{"formula": "IrZr", "sg": "Pnma, no. 62", "xc": "PBEsol", "intrinsic resistivity at 300 K [μΩ·cm]": 37.1}
{"formula": "ReRh", "sg": "Pmma", "xc": "r²SCAN", "intrinsic resistivity at 300 K [μΩ·cm]": 9.0}